Simulation summary

| formula | case | functional | remark | result |
|---|---|---|---|---|
| amorphous InGaZnO4 of low density (5.53 g/cm³) | O atom (bonded to 2 In and 2 Zn at 2.05 to 2.14 Å), defect-free, quenched sample 6 | DFT-r2SCAN | such values missed their lab check; a learned potential made the glass | ¹⁷O quadrupole coupling C_Q (eQV_zz/h) -3.16 MHz; quadrupolar asymmetry parameter ηQ 0.78 |
| SiO2(101) surface (α-cristobalite) bearing 4.9 OH/nm² as single silanols | reaction O-MoCl4* + AlHMe2 → O-MoHCl3* + AlMe2Cl (ligand swap with a co-reactant; following O-H* + MoCl5 → O-MoCl4* + HCl; the grafted Mo is bonded to one O of the surface), A = 1.63 nm² per surface cell | RPBE//r²SCAN+rVV10 | not checked against measurements | E_ads before reaction (negative = bound) -0.91 eV; overall reaction energy, from separated reactants to separated products -0.94 eV; energy of the adsorbed products relative to the separated reactants, before desorption -0.93 eV; desorption energy of the gaseous product -0.01 eV |
| layered hexagonal (held flat) Al0.67Sc0.33N with La on 16.7% of the cation sites | clamped to the wurtzite phase's (0001) plane at -1% biaxial strain, one quasi-random Al24Sc16La8N48 cell | r²SCAN+rVV10 | - | cell volume per cation 24.37 Å^3; c/a ratio 1.454; mean of the two in-plane normal stresses (positive in tension) -15.6 GPa |
| surface step IrH* + H* → Ir* + H2* on IrAl(110) terminated by both Al and Ir | - | RPBE//rev-vdW-DF2 | no saddle was found on the path; the top lies below the separated reactants or products | energy of the highest point on the proposed path relative to the reactants adsorbed separately 0.91 eV |
| the reaction CH3CH2CHC* → CH2CH2CHC* + H* on Ir(211) | - | optB88-vdW//rev-vdW-DF2 | the same calculation in rev-vdW-DF2 missed its lab check | activation barrier relative to the adsorbed reactant 0.49 eV |
| Al3Sc | open step along [11-2] on the (111) surface, L12 structure, unreconstructed, one layer high, from the vicinal (132) surface with terraces 5.8 Å wide, second lowest-energy edge termination in PBEsol at midway chemical potentials, whose least coordinated atom is Al with 6 neighbours, with 0.33 fewer Sc atoms per period than the crystal and its terraces would have, mean over the Al atoms with 6 neighbours within 3.46 Å | DFT-PBEsol | - | outward relaxation perpendicular to the vicinal surface relative to the bulk-terminated position -0.04 Å; average relative bond-length change Δd/d_bulk -2.0 % |
| anatase-phase TiO2 with 1 Ba substituted for Ti and 2 H inserted interstitially in a cell of 16 formula units | lowest-energy configuration found, relaxed to zero stress, space group C2, parent anatase axes with a ≤ b, single domain at 0 K and constant strain | r²SCAN+rVV10 with PBEsol's Born charges and ε∞ | this method missed its lab check | effective k value along b over ±1 MV/cm 41.7; P_ind along b (E = 1 MV/cm, stiffer sense) 3.60 μC/cm²; dielectric energy density at 1 MV/cm applied in the less easily polarised sense of the b axis 1.80 J/cm³; b-axis polarization induced by a 1 MV/cm field of the softer polarity 3.61 μC/cm²; energy stored per unit volume in a 1 MV/cm field along the softer of the ±b directions 1.80 J/cm³ |
| bare Ru(0001) slab | reaction RuO4 → RuO3* + O* at a full inhibitor layer of 3-hexyne (bound by hexyne → C6H9* + ½ H2; 3.2 per nm²), surface cell area 1.57 nm², p = 10 Pa | transition-state theory on rev-vdW-DF2//r²SCAN+rVV10 | not checked against measurements; from a constrained structure, not a true saddle; its electronic state is in doubt; the adsorbed precursor is ionized, so this holds only at about one per cell; the top may be a constrained point on the way into the layer; with estimated vibrations | lg(r_net / s⁻¹) per site, competing pathways excluded, T = 150 °C 4.3; lg(r_net / s⁻¹) per site, competing pathways excluded, T = 250 °C 4.2; lg(r_net / s⁻¹) per site, competing pathways excluded, T = 350 °C 4.0 |
| silicon (Si) | Ge–vacancy pair (Ge_Si–V_Si), charge -1, spin 3/2, about C3v symmetry, nucleus: Si with 4 Si at 2.36 to 2.37 Å, 3.94 Å from the atom with the most spin, mean of 6 alike | DD-PBE0 on HSE06 geometries | the ground state is unsure; the isotropic part lacks core polarization | Fermi-contact hyperfine coupling a for silicon-29 -8.09 MHz; anisotropic ²⁹Si hyperfine constant b (A∥ = a + 2b) -1.40 MHz |
| m-HfO2 (-101) slab in vacuum (P21/c, 8 cation layers) | clean film held at -3% biaxial lattice strain | one-shot HSE06 on r²SCAN+rVV10 orbitals and geometries | this method missed its lab check; the k-mesh can miss a band edge | ionization energy from the bulk VBM averaged over both surfaces 7.65 eV |
| a-In–Ga–Zn–O with cation ratio In:Ga:Zn = 1:1:4 | O atom (neighbours Ga at 1.85 Å (which has 4 O), Ga at 1.88 Å (3 O), Zn at 2.01 Å (5 O); 2.78 Å from the defect) at an O vacancy (charge 0; the missing O was bonded to 1 In, 1 Ga and 1 Zn; nearest metals Ga at 1.4 Å, In at 1.8 Å, Zn at 2.5 Å, In at 3.5 Å and In at 3.5 Å) | r²SCAN ΔSCF | not checked against measurements; a learned potential made the glass | O 1s core-level binding energy shift relative to the O average in the defect-free film -0.27 eV |
| a-Si3N4 slab terminated by NH2 (4.3 nm⁻²) and NH (4.3 nm⁻²) | reaction [C8H17O3P]H* + RuO4 → [C8H17O3P]ORuO2(OH)* at a full inhibitor layer of octylphosphonic acid (bound by OctPO3H2 + NH2* → PC8H18O3* + NH3; 4.3 per nm²), A = 1.16 nm² per cell | r²SCAN+rVV10 | one patch of a glass that a learned potential made; the slab has a lower form | d(H–O) of the reacting pair at the TS 1.14 Å; d(C–O) of the reacting pair at the TS 2.52 Å; d(C–H) of the reacting pair at the TS 1.46 Å |
| cleavage of the Si–Si bond in the Si cluster model Si(SiH3)2(OH)-SiH3 by HF in water | extra explicit waters: 2, etchant: 1 M, mechanism: associative | DLPNO-CCSD(T)/CBS//B3LYP-D4 plus ωB97M-V/SMD solvation | this method missed its lab check; the change with temperature is unreliable | common logarithm of the transition-state theory (TST) rate per bond per second in 1 molar etchant at 80 °C -6.5 |
| Sc-substituted m-phase Hf0.5Zr0.5O2 (P21/c) with a Sc cation fraction of 12.5% and a compensating O-vacancy fraction of 3.12% | film constrained in plane to the (001) net of the polar phase, biaxially strained by 0%, own lowest-energy orientation, alloy modeled by one Hf14Zr14Sc4O62 SQS | r²SCAN+rVV10 | not checked against measurements | pseudocubic short-axis length 5.044 Å; length of the middle pseudocubic axis 5.216 Å; long-axis lattice parameter of the pseudocubic cell 5.280 Å |
| gas-phase dissociative electron attachment e⁻ + Cr(acac)3 → Cr(acac)2 + acac⁻ | acac: acetylacetonato | B2GP-PLYP-D3(BJ)//ωB97X-D3(BJ) | not checked against measurements | 0 K thermochemical limit for the reaction 0.57 eV |
| La-V co-doped m-ZrO2 (P21/c), 6.25 cat% La and 6.25 cat% V | zero external stress, random alloy modelled by one Zr28La2V2O64 SQS | DFT-HSE06 | - | εr^S (static, mean) 22.3; minimum principal static dielectric constant (clamped, constant strain) 17.1; ε2^S (static, ε1^S ≤ ε2^S ≤ ε3^S, principal values) 23.2; highest principal component of the static clamped-strain permittivity 26.7 |